DFT results

dissociation step acacH(ad) → acac(ad) + H(ad) on the Ru(10-11) facet, Hacac: acetylacetone (enol), acac: acetylacetonate; optB88-vdW//rev-vdW-DF2 (remark: not checked against measurements); ΔE_rxn (species adsorbed separately): -0.78 eV
Ir ad-cluster of 5 atoms on Pt(111), lowest total energy among the structures sampled, no cluster-surface reaction; DFT-PBEsol (remark: the same calculation in r2SCAN+rVV10 missed its lab check); binding energy per atom relative to isolated adatoms (positive = bound): 1.20 eV; E_(N−1) + E1 − EN (adsorbed clusters and isolated adatom): 1.72 eV; E_f/atom, referenced to the bulk metal: 1.60 eV; binding energy per atom relative to free atoms (positive = bound): 6.78 eV; E_frag (3 + 2 atoms, fragments adsorbed): 2.07 eV
gas-phase DI process e⁻ + MoCl(CO)2 → 2e⁻ + MoCl(CO)⁺ + CO; r2SCAN-D4//ωB97X-D3(BJ) (remark: not checked against measurements; a ground state's spin is unsure); minimum energy thermochemically required for the reaction at 0 K: 9.69 eV
an isolated pair of neutral Mn and Fe atoms, lowest electronic state found, classical scattering by the repulsive part of the potential, Fe striking Mn at rest, by laboratory energy; scalar-relativistic r2SCAN (remark: not checked against measurements); cross-section for nuclear stopping at an energy of 202 eV: 287 eV Å²; cross-section for nuclear stopping at an energy of 605 eV: 549 eV Å²; cross-section for nuclear stopping at an energy of 2017 eV: 1010 eV Å²; cross-section for nuclear stopping at an energy of 6050 eV: 1600 eV Å²
bixbyite In2O3 (Ia-3), Al on In's site, charge +1, spin 1/2, on the In site with 6 O at a mean 2.19 Å, about C2 symmetry, nucleus: Al with 6 O at 1.93 to 2.00 Å, part of the defect, 1.93 Å from the atom with the most spin; DFT-HSE06 (remark: the isotropic part lacks core polarization); principal ²⁷Al hyperfine coupling of smallest magnitude: -29.9 MHz; ²⁷Al principal hyperfine constant Aii (middle in magnitude): -30.7 MHz; largest-magnitude principal value of the ²⁷Al hyperfine tensor: -31.9 MHz
gas-phase dissociative ionization e⁻ + SiF2(NEt2) → SiF(NEt2)⁺ + F + 2 e⁻; B2GP-PLYP-D3(BJ)//ωB97X-D3(BJ) (remark: not checked against measurements); minimum energy thermochemically required for the reaction at 0 K: 13.05 eV
InGaZnO4 (P2/m, no. 10), Zn-site vacancy (VZn), Ga and Zn ordered in rows, charge +1, spin 1/2, about C1 symmetry, nucleus: In with 6 O at 2.15 to 2.25 Å, 3.97 Å from the atom with the most spin; PBEsol on HSE06 geometries (remark: the state is in doubt; the isotropic part lacks core polarization); indium-115 isotropic HFC constant: -5.98 MHz; anisotropic ¹¹⁵In hyperfine interaction constant b (A∥ = a + 2b): 0.30 MHz
trisilylamine adsorbed on α-cristobalite SiO2(101) with 4.9 single silanols per nm², non-dissociative adsorption, θ = 0.61 nm⁻²; ωB97M-V//r2SCAN+rVV10 (remark: the same calculation in r2SCAN+rVV10 missed its lab check); binding energy to the surface (negative if bound): -0.56 eV
an O dangling bond (backed by one Al) near the interface of amorphous Al2O3 on monolayer WSe2, 1.0 Å into the amorphous Al2O3 from interface 2; TASK (remark: one site in one model; a nearby site is lower; a lower state of another sort isn't counted; the defect moves or rebonds away from this site; not converged with the cell's size; the same calculation in HSE06 missed its lab check); effective U for charge state 0: -1.12 eV
elementary step cyclo[C(CHCH3)CHCHCHCH]_ads → cyclo[C(CCH3)CHCHCHCH]_ads + H_ads at the Si-terminated CoSi2(111) surface; rev-vdW-DF2 (remark: not checked against measurements); ΔE_rxn (species adsorbed separately): 0.42 eV
HfN (Fm-3m, no. 225), Au interstitial defect (Au_i); DFT-r2SCAN (remark: not checked against measurements; it pushes an atom of N off its site); heat of solution of Au from bulk gold: 10.38 eV
polar orthorhombic ZrO2 (space group 29) with cation-site Sr at 3.12% and compensating O vacancies on 1.56% of the O sublattice, ε_biax = -3%, (001) film, one Zr31SrO63 SQS, monodomain, axes: 1 long, 3 along P (P = 0 in fluorite); DFT (LDA) (remark: not checked against measurements; functionals disagree widely); piezoelectric constant e33: -1.05 C m⁻²
fragmentation of the cyclic adsorbate C(CH2CH3)(SiH)CHCHCHCH into ethyl-Cp and SiH adspecies on the nickel/silicon-terminated (111) facet of NiSi; harmonic transition-state theory on rev-vdW-DF2 (remark: this method missed its lab check on barriers); log10 of the backward rate constant in site⁻¹ s⁻¹ at 300 °C and unit coverages: -0.1
gaseous PbCl3⁻, singlet, anion of: lead trichloride; ωB97X-D3(BJ); zero-point energy correction: 0.065 eV
an O vacancy in amorphous In-Ga oxide (In:Ga = 2:1), 180-atom sample no. 3, Fermi level at the conduction band minimum, against ½O2; DD-PBE0 (remark: a learned potential made the glass; not checked against measurements); site-minimum formation energy, charge +2: 1.78 eV; site-minimum formation energy, charge 0: 1.87 eV
CoCp(CO)2 adsorbed on hydroxylated monoclinic HfO2(-111), with 2.3 terminal OH, 2.3 bridging OH and 2.3 H2O per nm², non-dissociative adsorption, θ = 0.76 nm⁻²; RPBE-D3//r2SCAN+rVV10 (remark: not checked against measurements); binding energy to the surface (negative if bound): -0.64 eV
gaseous NbBr3; r2SCAN-D4//PBE0-D3(BJ); open-shell broken-symmetry singlet energy relative to the triplet: 18.3 kJ mol⁻¹
reaction Al(iPr-amd)I* → AlI* + iPr-amd* on Al/Co-terminated CoAl(110), iPr-amd: N,N'-diisopropylacetamidinate; harmonic transition-state theory on optB88-vdW//rev-vdW-DF2 (remark: the same calculation in rev-vdW-DF2 missed its lab check on barriers; the program warned about an electronic state; the barrier may be far too high, as the path may not begin at the reactant's lowest pose); log10 of the backward rate constant in site⁻¹ s⁻¹ at 300 °C and unit coverages: 9.4
gaseous IrCl2, name: iridium dichloride; binary-encounter-Bethe (BEB) theory on Hartree-Fock orbitals with an ωB97M-V threshold (remark: not checked against measurements; Hartree-Fock's electronic state may differ from DFT's); total electron-impact ionization cross section at the peak: 10.7 Å²; electron energy at the ionization cross section maximum: 74 eV
[VO2Cl2]⁻ dissolved in water, singlet, tetrahedral structure; B3LYP-D4/C-PCM with no outer waters; V–Cl bond distance: 2.234 Å; V–O(oxo) bond distance: 1.609 Å
gas-phase dissociative electron attachment e⁻ + InH2(NMe2) → InH(NMe2)⁻ + H; B2GP-PLYP-D3(BJ)//ωB97X-D3(BJ) (remark: not checked against measurements); minimum energy thermochemically required for the reaction at 0 K: 1.34 eV
the Σ3 (552)/(112)[1-10] asymmetric tilt grain boundary in bcc W; r2SCAN + Landauer transport (remark: this method missed its lab check; may not be converged); resistance-area product: 1.55 fΩ m²; mean electron reflection probability for incidence from the (552) grain: 56.1 %; mean electron reflection probability for incidence from the (112) grain: 56.5 %; Landauer conductance per unit area: 0.3632 ×10¹⁵ S/m²
gaseous SO, name: sulfur monoxide; binary-encounter-Bethe (BEB) theory on Hartree-Fock orbitals with an ωB97M-V threshold (remark: not checked against measurements); total electron-impact ionization cross section at the peak: 4.42 Å²; electron energy at the ionization cross section maximum: 80 eV
a 2-atom Pt cluster on TiN(111), with a full layer of O in the places of the next N, unreacted with the surface; RPBE (remark: the same calculation in r2SCAN+rVV10 missed its lab check; rests on an intact structure that is metastable against reacting with the surface; the heaped form may be barely stable, or a saddle; an idealized termination); energy of the heaped or upright form less the flat-lying form: -0.39 eV
Ta (Im-3m, no. 229), suspended (110)-oriented film, 2.34 nm in thickness,, 10 ML thick; DFT-r2SCAN (remark: not checked against measurements); energy per atom relative to the bulk crystal at 0 K: 0.246 eV per atom; (E − E_bulk)/A at 0 K (A the nominal surface area): 2.55 J/m²
amorphous Ga-Zn oxide (Ga:Zn = 2:1), Ga atom (bonded to 4 O; 3.34 Å from the defect) at an O vacancy (charge +2; the missing O was bonded to 3 Ga; nearest metals Ga at 2.4 Å, Ga at 2.5 Å, Ga at 2.6 Å, Ga at 2.8 Å and Zn at 3.0 Å); LAK on r2SCAN geometries (remark: such values missed their lab check; a learned potential made the glass; includes a lasting rearrangement of the glass); C_Q(⁷¹Ga): 17.7 MHz
amorphous TiO2 with 4.1 OH per nm², reaction C4H9S* + H2 → BuSH + H* at a full inhibitor layer of butanethiol (bound by BuSH + OH* → C4H9S* + H2O; 2.7 per nm²), 1.46 nm² cell, gas at 10 Pa; transition-state theory on ωB97M-V//r2SCAN+rVV10 (remark: r2SCAN+rVV10 missed its lab check on layers' densities and losses; one patch of a glass that a learned potential made); Arrhenius activation energy for reaction from the adsorbed state (250 °C): 0.92 eV; log10 of the forward rate constant from the adsorbed state (s⁻¹) at 250 °C: 1.1; log10 kr (reverse reaction, kr in s⁻¹) at 250 °C: 9.3; Arrhenius activation energy for product desorption into the gas phase at 250 °C: 1.01 eV; log10 of the first-order rate constant for desorption of the gaseous product in s⁻¹ at 250 °C: 8.0; log10 γ (γ = reaction probability per collision) at 250 °C: -12.9
gaseous GeMe3Cl⁻, doublet, in loosely held pieces, anion of: chlorotrimethylgermane; ωB97X-D3(BJ) (remark: the ion is at best metastable); Hirshfeld charge on Ge: 0.22 e; Hirshfeld charge on Cl: -0.75 e; spin population (Hirshfeld) of the germanium atom: 0.71; spin population (Hirshfeld) of the chlorine atom: 0.00
hafnon (HfSiO4), Al substitutional on Hf (AlHf); DFT-r2SCAN; Bader charge on Al for defect charge state q = +1: 2.62 e; Bader charge on Al for defect charge state q = -1: 2.62 e
product complex of the gas-phase reaction Si(CH3)3(NHSi(CH3)3) + SiF(OH)(OSiH3)2 → Si(CH3)3(OSiF(OSiH3)2) + Si(CH3)3(NH2), singlet; second reactant: a molecular model of a silanol beside a fluoride; surface modeled: silica; PW6B95-D3(BJ)//ωB97X-D3(BJ) (remark: not checked against measurements); H(298 K) − ΣH(free reactants, 298 K): -94.0 kJ mol⁻¹
β-Si3N4(0001) with Si-H and NH surface densities of 6.0 and 6.0 nm⁻², reaction aniline → NHPh* + H* (by N-H scission, opening one of the surface's Si-N bonds), in-plane cell area 1.50 nm²; r2SCAN+rVV10; H–N bond length of the newly formed bond in the product: 1.01 Å; N–Si bond length of the newly formed bond in the product: 1.75 Å
the reaction cyclo[C(CH2CH3)(SiH2)CHCHCHCH]* → cyclo[C(CH2CH3)(SiH)CHCHCHCH]* + H* on Si-terminated NiSi2(111); r2SCAN+rVV10//rev-vdW-DF2 (remark: not checked against measurements); ΔE_rxn (species adsorbed separately): -0.37 eV